We ran DFT-PBEsol on Al3V [I4/mmm] (D0₂₂-type, tensile strain along [110] with all other stress components relaxed) (remark: the same calculation in r2SCAN missed its lab check) and found that its ideal tensile strength (ITS, first local maximum in true stress) is 24.1 GPa.

We ran DFT-PBEsol on an ordered alloy with Hf substituting for 1 of 16 Cu atoms in Cu [Fm-3m] (neutral Cu15Hf cell of space group Im-3m, uniaxial tension along [110], other stress components relaxed) (remark: not checked against measurements; earlier instabilities weren't tested) and found that its ideal tensile strength (ITS, first local maximum in true stress) is 4.04 GPa, its ε_eng at peak tensile stress is 6.2 % and its ideal tensile strength change (σ_alloy − σ_host)/σ_host is -28.7 %.